DFT results

We ran HSE06 hybrid DFT on an indium–oxygen divacancy (V_{In}–V_{O}) in InGaZnO₄ (P2/m, no. 10) (ordered alloy phase) (remark: the host may rearrange around v_In–v_O(+2); a lower state of v_In–v_O(+2) may be missing; the host may rearrange around v_In(0)) and found that its binding energy (positive if they attract) (v_In(0) + v_O(+2) → v_In–v_O(+2)) is 1.16 eV. When the (01-1) surface of KGdMo2O8 (P-1) (ending in O over O and 2 O) is calculated with r2SCAN meta-GGA, the moment within spheres of topmost atoms (Gd) is 6.83 μB.